* Ba3SrCa2 (space group P4/mmm): PET-OMat-S (machine-learned potential) C44 11.35 GPa, Poisson's ratio from the Hill-averaged bulk and shear moduli 0.274
* ZrAuGe2 (space group P4/nmm): PET-OMAD-S (machine-learned potential) C44 61.05 GPa, Poisson's ratio from the Hill-averaged bulk and shear moduli 0.309, speed of sound (longitudinal, polycrystalline) 4.367 km/s, speed of sound (shear waves, polycrystal) 2.295 km/s, Θ_D (elastic) 293.6 K
* As2 Co1 Mo1 (space group No. 194): MACE-MPA-0 (machine-learned potential) C44 126.3 GPa, Poisson's ratio from the Hill-averaged bulk and shear moduli 0.289, speed of sound (longitudinal, polycrystalline) 5.967 km/s, speed of sound (shear waves, polycrystal) 3.252 km/s, Θ_D (elastic) 437.0 K
* Fe1 Ge1 Ta1 (space group No. 186): PET-OMat-S (machine-learned potential) C44 67.57 GPa, Poisson's ratio from the Hill-averaged bulk and shear moduli 0.316, speed of sound (longitudinal, polycrystalline) 4.680 km/s, speed of sound (shear waves, polycrystal) 2.430 km/s, Θ_D (elastic) 330.1 K
* Cs2 Ga3 (space group No. 139): DFT (PBEsol) C44 16.91 GPa, Poisson's ratio from the Hill-averaged bulk and shear moduli 0.188, speed of sound (longitudinal, polycrystalline) 2.845 km/s, speed of sound (shear waves, polycrystal) 1.764 km/s, Θ_D (elastic) 185.0 K
* Ir1 Pd2 Zn5 (space group No. 139): PET-OMat-S (machine-learned potential) C44 70.33 GPa, Poisson's ratio from the Hill-averaged bulk and shear moduli 0.343, speed of sound (longitudinal, polycrystalline) 4.408 km/s, speed of sound (shear waves, polycrystal) 2.154 km/s, Θ_D (elastic) 296.4 K
* Ti2CrRh (space group P4/mmm): PET-OMat-S (machine-learned potential) C44 61.24 GPa, Poisson's ratio from the Hill-averaged bulk and shear moduli 0.322, speed of sound (longitudinal, polycrystalline) 5.922 km/s, speed of sound (shear waves, polycrystal) 3.037 km/s, Θ_D (elastic) 416.8 K
* Ga2 In5 N7 (space group No. 119): PET-OMat-S (machine-learned potential) C44 87.09 GPa, Poisson's ratio from the Hill-averaged bulk and shear moduli 0.289, hardness (Vickers, empirical estimate) 9.600 GPa
* P2 Pd1 W1 (space group No. 194): DFT (PBEsol) C44 112.8 GPa, Poisson's ratio from the Hill-averaged bulk and shear moduli 0.326, speed of sound (longitudinal, polycrystalline) 5.569 km/s, speed of sound (shear waves, polycrystal) 2.830 km/s, Θ_D (elastic) 384.6 K
* Ag1 Ga1 Mg2 S4 (space group No. 121): SevenNet-0 (machine-learned potential) C44 25.70 GPa, Poisson's ratio from the Hill-averaged bulk and shear moduli 0.348, speed of sound (longitudinal, polycrystalline) 4.916 km/s, speed of sound (shear waves, polycrystal) 2.376 km/s, Θ_D (elastic) 280.8 K
* F6 Fr2 Na1 Tl1 (space group No. 225): DFT (PBEsol) C44 18.99 GPa, Poisson's ratio from the Hill-averaged bulk and shear moduli 0.283
* I6 Mn1 Rb2 (space group No. 225): r2SCAN meta-GGA C44 7.56 GPa, largest local magnetic moment (spin contribution) 3.696 μB
* Ge1 Nb3 Si2 Zr3 (space group No. 189): PET-MAD-S 1.6 (machine-learned potential) C44 78.48 GPa, ω_max(Γ) of the simulation cell 381.3 1/cm, Poisson's ratio from the Hill-averaged bulk and shear moduli 0.291, speed of sound (longitudinal, polycrystalline) 5.776 km/s, speed of sound (shear waves, polycrystal) 3.134 km/s, Θ_D (elastic) 395.0 K
* Cl2 I1 Na1 (space group No. 194): DFT (PBEsol) C44 -1.25 GPa
* Zr4IrPt (space group P4/mcc): PET-MAD-S 1.6 (machine-learned potential) C44 29.34 GPa, Poisson's ratio from the Hill-averaged bulk and shear moduli 0.386, speed of sound (longitudinal, polycrystalline) 4.063 km/s, speed of sound (shear waves, polycrystal) 1.754 km/s, Θ_D (elastic) 216.3 K
* In1 Sb1 Te2 (space group No. 160): DFT (PBEsol) C44 24.21 GPa, Poisson's ratio from the Hill-averaged bulk and shear moduli 0.292, speed of sound (longitudinal, polycrystalline) 2.937 km/s, speed of sound (shear waves, polycrystal) 1.591 km/s, Θ_D (elastic) 167.9 K
* Au4 Ba1 Mg6 (space group No. 187): PET-OMAD-S (machine-learned potential) C44 30.19 GPa, ω_max(Γ) of the simulation cell 264.6 1/cm, Poisson's ratio from the Hill-averaged bulk and shear moduli 0.324, speed of sound (longitudinal, polycrystalline) 3.465 km/s, speed of sound (shear waves, polycrystal) 1.768 km/s, Θ_D (elastic) 212.9 K
* Sr3CaZn2 (space group P4/mmm): PET-OMat-S (machine-learned potential) C44 13.80 GPa, Poisson's ratio from the Hill-averaged bulk and shear moduli 0.218, speed of sound (longitudinal, polycrystalline) 3.255 km/s, speed of sound (shear waves, polycrystal) 1.954 km/s, Θ_D (elastic) 194.9 K
* Mo3 Ti5 (space group No. 123): PET-OMAD-S (machine-learned potential) C44 1.80 GPa, Poisson's ratio from the Hill-averaged bulk and shear moduli 0.460
* Ga8 Mg1 Ni6 (space group No. 148): SevenNet-l3i5 (machine-learned potential) C44 29.17 GPa, Poisson's ratio from the Hill-averaged bulk and shear moduli 0.346, speed of sound (longitudinal, polycrystalline) 4.729 km/s, speed of sound (shear waves, polycrystal) 2.294 km/s, Θ_D (elastic) 315.8 K
* Cs1 K1 Te1 (space group No. 129): DFT (PBEsol) C44 5.44 GPa, Poisson's ratio from the Hill-averaged bulk and shear moduli 0.304, speed of sound (longitudinal, polycrystalline) 2.426 km/s, speed of sound (shear waves, polycrystal) 1.287 km/s, Θ_D (elastic) 120.1 K
* TiIrCo4 (space group F-43m): DFT (PBEsol) C44 112.9 GPa, largest local magnetic moment (spin contribution) 1.505 μB, Poisson's ratio from the Hill-averaged bulk and shear moduli 0.310
* Al2 Ti3 Zn1 (space group No. 123): PET-OMat-S (machine-learned potential) C44 103.2 GPa, Poisson's ratio from the Hill-averaged bulk and shear moduli 0.279, speed of sound (longitudinal, polycrystalline) 6.271 km/s, speed of sound (shear waves, polycrystal) 3.470 km/s, Θ_D (elastic) 456.9 K
* Co1 Fe9 Mn2 (space group No. 187): SevenNet-l3i5 (machine-learned potential) (remark: not the ground state) C44 117.3 GPa, Poisson's ratio from the Hill-averaged bulk and shear moduli 0.321